Computed values

Q: What does ωB97M-V//ωB97X-D3(BJ) give for gaseous Rh(dmae)2 (name: bis(2-dimethylaminoethoxo)rhodium) (remark: not checked against measurements)?
A: The vertical ionization energy is 6.72 eV, the adiabatic ionization energy is 6.48 eV, the adiabatic electron affinity is 0.38 eV and the anion vertical detachment energy is 0.65 eV.

Q: What does B2GP-PLYP-D3(BJ)//ωB97X-D3(BJ) give for gaseous SiHF2I (name: difluoroiodosilane)?
A: The vertical ionization energy is 10.39 eV and the adiabatic ionization energy is 9.96 eV.

Task: estimate the CCSD(T)//ωB97X-D3(BJ) result for gaseous ZnH(SMe) (name: hydrido(methanethiolato)zinc) (remark: not checked against measurements).
Answer: vertical ionization energy 8.97 eV, adiabatic ionization energy 8.82 eV, adiabatic electron affinity 0.12 eV and anion vertical detachment energy 0.99 eV

Q: What does ωB97M-V//ωB97X-D3(BJ) give for gaseous La(SH)3 (name: tris(sulfanyl)lanthanum) (remark: not checked against measurements)?
A: The vertical ionization energy is 9.54 eV, the adiabatic ionization energy is 8.41 eV, the vertical electron affinity is 1.01 eV, the adiabatic electron affinity is 1.21 eV and the anion vertical detachment energy is 1.51 eV.